Simulation summary

Compound & Space group & Theory & Result \\
\hline
AuOCl & R-3 & r²SCAN & hole effective mass in the ab plane 8.9 m_0; hole effective mass along c 7.4 m_0 \\
Ag$_5$Ru$_2$La$_4$ & P2/m & r²SCAN & Bader volume averaged over La sites 23.0 Å^3; Bader volume averaged over Ru sites 22.6 Å^3; Bader volume averaged over Ag sites 26.3 Å^3 \\
TiMnS$_3$ & R-3 & r²SCAN & average Mn Bader charge 1.31 e; average Ti Bader charge 1.86 e; average S Bader charge -1.06 e \\
NbIBr$_3$ & Immm & HSE06 & calculated minimum vertical gap between the valence and conduction bands 1.71 eV; calculated E$_g$ (with SOC) 1.59 eV; calculated direct gap E$_g$,dir with spin-orbit coupling included 1.59 eV \\
La$_6$GeAs$_3$Cl$_2$ & C2/m & r2SCAN+rVV10 & Fermi-level density of states 0.43 per eV per atom \\
CrTaF6 & Fm-3m & r2SCAN+U & electron effective mass 5.20 m_0 \\
Al$_5$Zn$_3$Ba$_2$ & Ibam & r²SCAN & ρλ along the worst axis 22.5 ×10⁻¹⁶ Ω m² \\
In$_2$Ni$_2$Sc & P4/nmm & r²SCAN & orbital-resolved DOS at E$_F$ for Sc 3d (eV⁻¹ per Sc atom) 0.85; orbital-resolved DOS at E$_F$ for Ni 3d (eV⁻¹ per Ni atom) 0.45; orbital-resolved DOS at E$_F$ for In 5s (eV⁻¹ per In atom) 0.039; orbital-resolved DOS at E$_F$ for In 5p (eV⁻¹ per In atom) 0.40 \\
Ce2Y3PuS6 & C2/m & r²SCAN & local magnetic moment on Ce 1.00 μB; local magnetic moment on Pu 5.07 μB \\
Na₂ZnU₂(C₂O₄)₆·4H₂O & P-1, #2 & HSE06 & calculated band gap 3.3 eV \\
Pt$_3$NbCa$_2$Ge$_4$ & P-4m2 & r²SCAN & Nb 4d PDOS per atom integrated over occupied states 4.4; occupied Nb 4d band center relative to the Fermi level -2.20 eV; Pt 5d PDOS per atom integrated over occupied states 9.0; occupied Pt 5d band center relative to the Fermi level -3.89 eV; Ge 4s PDOS per atom integrated over occupied states 1.5; occupied Ge 4s band center relative to the Fermi level -8.98 eV \\
Ga$_2$Ir$_4$Sr$_3$ & C2/m & r²SCAN & R(450 nm) 45 %; R(550 nm) 43 %; R(633 nm) 46 %; R(650 nm) 46 % \\
KNBr & C2/m & r2SCAN+rVV10 & mean atomic volume 31 Å3/atom \\
AlKF$_4$ & P4/mbm & HSE06 & calculated band gap 9.5 eV \\
Zr$_2$MnN$_3$ & Immm & r²SCAN & average Mn Bader charge 0.90 e; average Zr Bader charge 2.17 e; average N Bader charge -1.75 e \\
Fe$_5$Mn$_3$ & Cmmm & r²SCAN & first-neighbor distance r(Mn–Mn) 2.48 Å; first-neighbor distance r(Fe–Fe) 2.49 Å \\
Sn$_2$Rh$_2$Ba & P2$_1$/c & r²SCAN & orbital-resolved DOS at E$_F$ for Ba 5d (eV⁻¹ per Ba atom) 0.36; orbital-resolved DOS at E$_F$ for Rh 4d (eV⁻¹ per Rh atom) 0.43; orbital-resolved DOS at E$_F$ for Sn 5s (eV⁻¹ per Sn atom) 0.037; orbital-resolved DOS at E$_F$ for Sn 5p (eV⁻¹ per Sn atom) 0.36 \\
SnAu$_2$BaTe$_4$ & I222 & r2SCAN+rVV10 & incompressibility K 24.6 GPa \\
MnMgF$_4$ & P2$_1$/c & r2SCAN+U & effective hole mass along a direction tilted 2° from the c axis 15 m_0 \\
YLaSb & I4/mmm & r2SCAN+rVV10 & ε$_1$ at 633 nm 1.9; dielectric loss factor ε″ at 633 nm wavelength 13 \\
V$_2$GaBiO$_8$ & P-3m1 & HSE06 & calculated band gap 4.0 eV \\
PaAuBa$_2$Te$_5$ & Cmc2$_1$ & r2SCAN+rVV10 & average Ba Bader charge 1.39 e; average Au Bader charge -0.43 e; average Pa Bader charge 1.89 e; average Te Bader charge -0.85 e \\
AmPb$_6$F$_{15}$ & R3m & r²SCAN & formation energy relative to the convex hull 23 meV per atom; E$_{coh}$ 4.27 eV/atom; crystal density 8.22 g/cm³; ΔH$_f$ (incl. SOC) -2.701 eV/atom \\
Hf3NbZn8 & R3m & r²SCAN & orbital-resolved DOS at E$_F$ for Hf 5d (eV⁻¹ per Hf atom) 0.90; orbital-resolved DOS at E$_F$ for Nb 4d (eV⁻¹ per Nb atom) 1.35; orbital-resolved DOS at E$_F$ for Zn 3d (eV⁻¹ per Zn atom) 0.015 \\